Computed values

Within r²SCAN, Mg2PdCuGe2 (Ibam) is found to have a palladium 4d occupation number per atom of 9.4, an E_F-referenced center of mass of the occupied Pd 4d partial DOS of -3.70 eV, a copper 3d occupation number per atom of 9.7, an E_F-referenced center of mass of the occupied Cu 3d partial DOS of -3.44 eV, a germanium 4s occupation number per atom of 1.6 and an E_F-referenced center of mass of the occupied Ge 4s partial DOS of -8.72 eV. PbTiO4 (I41md) was studied in r²SCAN, where its lead 6s occupation number per atom equals 0.9, its band center ε_6s − E_VBM of occupied Pb states equals -7.19 eV, its lead 6p occupation number per atom equals 0.8, its band center ε_6p − E_VBM of occupied Pb states equals -3.72 eV, its titanium 3d occupation number per atom equals 1.9 and its band center ε_3d − E_VBM of occupied Ti states equals -3.12 eV. Y2CoGe3 (Cm) was studied in r²SCAN, where its germanium 4p occupation number per atom equals 2.8 and its E_F-referenced center of mass of the occupied Ge 4p partial DOS equals -3.06 eV. Within r2SCAN+rVV10, Ba2BiAlSe5 (Cmc21) is found to have a barium 5p occupation number per atom of 6.0, a band center ε_5p − E_VBM of occupied Ba states of -12.22 eV, a bismuth 6s occupation number per atom of 2.0, a band center ε_6s − E_VBM of occupied Bi states of -9.82 eV, a bismuth 6p occupation number per atom of 2.3 and an aluminum 3p occupation number per atom of 1.7. Within r2SCAN+U, La4Ti9Si4O30 (C2/m) is found to have a lanthanum 5d occupation number per atom of 1.1, an E_F-referenced center of mass of the occupied La 5d partial DOS of -5.97 eV, a lanthanum 4f occupation number per atom of 0.2, an E_F-referenced center of mass of the occupied La 4f partial DOS of -4.95 eV, a titanium 3d occupation number per atom of 2.0 and an E_F-referenced center of mass of the occupied Ti 3d partial DOS of -5.22 eV. Within r²SCAN, AgScP2O7 (P21/c) is found to have a silver 4d occupation number per atom of 9.9, a band center ε_4d − E_VBM of occupied Ag states of -0.79 eV, a scandium 3d occupation number per atom of 1.1, a band center ε_3d − E_VBM of occupied Sc states of -4.09 eV, a phosphorus 3p occupation number per atom of 1.1 and a band center ε_3p − E_VBM of occupied P states of -5.82 eV. TiNbMn (Imma) was studied in r²SCAN, where its titanium 3d occupation number per atom equals 2.8, its E_F-referenced center of mass of the occupied Ti 3d partial DOS equals -1.26 eV, its niobium 4d occupation number per atom equals 4.5, its E_F-referenced center of mass of the occupied Nb 4d partial DOS equals -2.13 eV, its manganese 3d occupation number per atom equals 5.8 and its E_F-referenced center of mass of the occupied Mn 3d partial DOS equals -2.09 eV. Within r²SCAN, Hf3Ni2Pd2As4 (Pm) is found to have an arsenic 4s occupation number per atom of 1.5, an E_F-referenced center of mass of the occupied As 4s partial DOS of -12.31 eV, an arsenic 4p occupation number per atom of 3.8 and an E_F-referenced center of mass of the occupied As 4p partial DOS of -4.46 eV.